DFT results

Compound, Space group, Case, Theory, Calculated largest gap near E_F [eV], Calculated energy separation between the highest filled and lowest empty states [eV], Total magnetic moment per cell [μ_B], Maximum site-projected spin moment [μ_B]
YC3O6H3, R3m, "neutral H monovacancy (VH), 26-atom host supercell", HISS, 4.563, 4.563, 1, 0.244